Mg2TiSnO6 in R3, -1.2% biaxial strain in the (10-10) plane
functional: rigid-ion Morse (force field)
strain-induced change in total energy: 2.882 meV per atom
avg. in-plane stress (+ = tension): -3.529 GPa

AsGa₄P₂Sb in Amm2, uniaxially strained by -3% along [100]
functional: r²SCAN
strain-induced change in total energy: 8.516 meV per atom
uniaxial stress σ (positive in tension): -4.033 GPa

hexagonal ReB2 in P63/mmc, +1% uniaxial strain along [1-100]
functional: PET-OMat-S (machine-learned potential)
strain-induced change in total energy: 1.834 meV per atom
uniaxial stress σ (positive in tension): 6.493 GPa

delafossite CuO₂Y in R3̄m, +1% [0001] uniaxial strain, lateral dimensions fixed
functional: GGA-PBE
strain-induced change in total energy: 1.292 meV per atom
uniaxial stress σ (positive in tension): 2.589 GPa

ordered Sn₀.₅Ge₀.₁Si₀.₄ in Imm2, -3% (001) biaxial strain
functional: PET-OMat-S (machine-learned potential)
strain-induced change in total energy: 15.12 meV per atom
avg. in-plane stress (+ = tension): -2.955 GPa

CuGa₂InO₄ in P6̄m2, -1.6% (101̄0) biaxial strain
functional: GGA-PBE
strain-induced change in total energy: 6.642 meV per atom
avg. in-plane stress (+ = tension): -5.531 GPa

ordered W₀.₇₅Mo₀.₂₅O₃ in P4, -3% biaxial strain in (001), no Poisson relaxation
functional: GGA-PBE
strain-induced change in total energy: 12.57 meV per atom
avg. in-plane stress (+ = tension): -5.499 GPa

Ag₂KPS₄ in I4̄2m, +2% (100) biaxial strain
functional: PET-MAD-S 1.6 (machine-learned potential)
strain-induced change in total energy: 2.541 meV per atom
avg. in-plane stress (+ = tension): 0.853 GPa

W2Mo2S3Se5 in P3m1, -3% biaxial strain in the (0001) plane
functional: MACE-MPA-0+D3(BJ) (machine-learned potential)
strain-induced change in total energy: 30.24 meV per atom
avg. in-plane stress (+ = tension): -8.691 GPa

ordered Sn₀.₅Ge₀.₅Se, 2D slab, uniaxial ΔL/L0 = +1.6% along the in-plane direction orthogonal to a shortest lattice vector
functional: CHGNet 0.3.0 (machine-learned potential)
strain-induced change in total energy: 0.267 meV per atom
in-plane uniaxial stress (+ tensile, − compressive): 0.109 N/m

Rb₂PtCl₄ (rubidium tetrachloroplatinate) in P4/mmm, uniaxially strained by +1% along [110]
functional: GGA-PBEsol
strain-induced change in total energy: 0.249 meV per atom
uniaxial stress σ (positive in tension): 0.198 GPa

HfO₆Sr₂Ti in Amm2, -1.5% (001) biaxial strain
functional: r²SCAN
strain-induced change in total energy: 6.364 meV per atom
avg. in-plane stress (+ = tension): -5.278 GPa

GeSiO4 in C2221, +1% biaxial strain in the (010) plane, other dimensions held
functional: LDA
strain-induced change in total energy: 0.438 meV per atom
avg. in-plane stress (+ = tension): 0.509 GPa

Cr₂NbSi₆ in C222, -2% (001) biaxial strain
functional: PET-MAD-S 1.6 (machine-learned potential)
strain-induced change in total energy: 12.07 meV per atom
avg. in-plane stress (+ = tension): -7.954 GPa

NbO₁₀Ta₂V in Pm, -1.6% (001) biaxial strain
functional: GGA-PBE
strain-induced change in total energy: 5.708 meV per atom
avg. in-plane stress (+ = tension): -4.076 GPa

NiPdSi₂ in Pmn2₁, -3.6% (010) biaxial strain
functional: PET-OMAD-S (machine-learned potential)
strain-induced change in total energy: 23.28 meV per atom
avg. in-plane stress (+ = tension): -8.227 GPa

Ba₂O₆SnTi in Fm3̄m, -2% (001) biaxial strain
functional: PET-OMat-S+D3(BJ) (machine-learned potential)
strain-induced change in total energy: 10.89 meV per atom
avg. in-plane stress (+ = tension): -6.708 GPa

Ge₂NiPt₃Si₂ in Pm, +3.6% [010] uniaxial strain, lateral dimensions fixed
functional: GGA-PBE
remark: doubtful
strain-induced change in total energy: 12.44 meV per atom

CoFe₃Ni₄Pd₄ in Pmm2, -1.6% (001) biaxial strain
functional: MACE-MPA-0 (machine-learned potential)
strain-induced change in total energy: 5.520 meV per atom
avg. in-plane stress (+ = tension): -4.454 GPa

ordered InP₀.₈₇₅As₀.₁₂₅ in Fmm2, +2% biaxial strain in (001), no Poisson relaxation
functional: GGA-PBEsol
strain-induced change in total energy: 8.824 meV per atom
avg. in-plane stress (+ = tension): 2.628 GPa

CaCdF₄ in R3̄m, +2.25% (101̄0) biaxial strain
functional: LDA
strain-induced change in total energy: 6.137 meV per atom
avg. in-plane stress (+ = tension): 3.479 GPa

Ba₂O₉SrTi₃ in Pm, -1.2% (001) biaxial strain
functional: MACE-MPA-0+D3(BJ) (machine-learned potential)
strain-induced change in total energy: 2.795 meV per atom
avg. in-plane stress (+ = tension): -2.228 GPa

monoclinic aluminum niobate in C2/m, uniaxially strained by +0.5% along [100]
functional: PET-OMat-S+D3(BJ) (machine-learned potential)
strain-induced change in total energy: 0.210 meV per atom
uniaxial stress σ (positive in tension): 1.116 GPa

MgAl in R-3m, +1% uniaxial strain along [1-100]
functional: PET-OMat-S (machine-learned potential)
strain-induced change in total energy: 0.436 meV per atom
uniaxial stress σ (positive in tension): 0.747 GPa